Q: What does r2SCAN give for Ba2Mg3F10 (C2/m)?
A: The bulk modulus B0 is 77 GPa.